{"compound": "orthorhombic InGa2As2Sb (100) surface", "space_group": "Imm2", "system": "6.3 Å thick", "method": "PBEsol+D3", "remark": "doubtful: it includes the strain energy of another functional's geometry", "surface energy [J/m2]": 0.76}
{"compound": "tetragonal Sc4SiTe3 (100) surface", "space_group": "I4/mmm", "system": "14.2 Å thick", "method": "PBEsol", "surface energy [J/m2]": 0.52}
{"compound": "hexagonal Co3NiCu2 (11-20) surface", "space_group": "P-6m2", "system": "3.7 Å thick", "method": "EAM (force field)", "surface energy [J/m2]": 2.07}
{"compound": "hexagonal SrHOI (11-20) surface", "space_group": "P6_3mc", "system": "6.3 Å thick", "method": "r2SCAN", "surface energy [J/m2]": 0.34}
{"compound": "Y3PtAu2In3", "space_group": "P-62m", "system": "(10-10) surface, 19.9 Å film", "method": "r2SCAN", "surface energy [J/m2]": 1.41}
{"compound": "tetragonal ordered In0.25Ga0.75N (100) surface", "space_group": "I-42m", "system": "6.9 Å thick", "method": "r2SCAN+rVV10", "remark": "doubtful: it includes the strain energy of another functional's geometry", "surface energy [J/m2]": 2.83}
{"compound": "monoclinic RhPt2Bi4 (001) surface", "space_group": "C2/m", "system": "18.2 Å thick", "method": "PET-MAD-S 1.6 (machine-learned potential)", "surface energy [J/m2]": 1.09}
{"compound": "hexagonal In (11-20) surface", "space_group": "P6_3/m", "system": "8.8 Å thick", "method": "BLYP", "remark": "doubtful: it includes the strain energy of another functional's geometry", "surface energy [J/m2]": 0.06, "expt.": "In (I4/mmm): mean surface energy 0.674 J/m² (high temperature, near melting point)"}
{"compound": "orthorhombic K2PtSb2 (100) surface", "space_group": "Cmcm", "system": "10.3 Å thick", "method": "PET-OMat-S (machine-learned potential)", "surface energy [J/m2]": 0.19}
{"compound": "tetragonal TiVAl2 (100) surface", "space_group": "I4/mmm", "system": "7.7 Å thick", "method": "r2SCAN+D3(BJ)-ATM", "surface energy [J/m2]": 2.14}
{"compound": "CaMnRuSi2", "space_group": "I-4m2", "system": "(100) surface, 7.9 Å film", "method": "HISS", "remark": "doubtful: it includes the strain energy of another functional's geometry", "surface energy [J/m2]": 1.59}
{"compound": "rhombohedral Co4Pd (11-20) surface", "space_group": "R-3m", "system": "7.6 Å thick", "method": "SevenNet-l3i5 (machine-learned potential)", "surface energy [J/m2]": 2.05}
{"compound": "orthorhombic Zr2Ta2MoC5 (010) surface", "space_group": "Imm2", "system": "6.8 Å thick", "method": "HSE06", "remark": "doubtful: it includes the strain energy of another functional's geometry", "surface energy [J/m2]": 1.53}
{"compound": "monoclinic Cs2K2OsO4 (010) surface", "space_group": "C2/m", "system": "12.8 Å thick", "method": "HSE06", "surface energy [J/m2]": 0.42}
{"compound": "hexagonal YCuSi (11-20) surface", "space_group": "P6_3/mmc", "system": "6.1 Å thick", "method": "PBEsol", "surface energy [J/m2]": 1.87}
{"compound": "tetragonal CaScSe2 (100) surface", "space_group": "P4/nmm", "system": "4.0 Å thick", "method": "PET-MAD-S 1.6 (machine-learned potential)", "surface energy [J/m2]": 0.83}
{"compound": "tetragonal Sc4Rh5In (110) surface", "space_group": "P4/mmm", "system": "9.1 Å thick", "method": "HSE06", "remark": "doubtful: it includes the strain energy of another functional's geometry", "surface energy [J/m2]": 1.70}
{"compound": "CsRbOsO4", "space_group": "I-4", "system": "(100) surface, 16.6 Å film", "method": "HSEsol+SOC", "remark": "doubtful: it includes the strain energy of another functional's geometry", "surface energy [J/m2]": 0.15}
{"compound": "tetragonal YbMn2Ge2 (100) surface", "space_group": "I4/mmm", "system": "7.8 Å thick", "method": "optB86b-vdW", "remark": "doubtful: it includes the strain energy of another functional's geometry", "surface energy [J/m2]": 1.74}
{"compound": "rhombohedral Rh3Sn4 (10-11) surface", "space_group": "R-3m", "system": "7.0 Å thick", "method": "r2SCAN", "surface energy [J/m2]": 0.91}
{"compound": "Ni5SnAs2", "space_group": "Immm", "system": "(001) surface, 16.7 Å film", "method": "PET-OMat-S (machine-learned potential)", "surface energy [J/m2]": 1.09}
{"compound": "trigonal In3GaPAs3 (11-20) surface", "space_group": "P3m1", "system": "4.2 Å thick", "method": "HISS", "remark": "doubtful: it includes the strain energy of another functional's geometry", "surface energy [J/m2]": 0.48}
{"compound": "Co5Si", "space_group": "P4/mmm", "system": "(101) surface, 5.0 Å film", "method": "LDA", "remark": "doubtful: it includes the strain energy of another functional's geometry", "surface energy [J/m2]": 3.14}
{"compound": "monoclinic ordered Ga0.4Al0.6N (010) surface", "space_group": "C2/m", "system": "8.2 Å thick", "method": "HSEsol", "remark": "doubtful: it includes the strain energy of another functional's geometry", "surface energy [J/m2]": 1.47}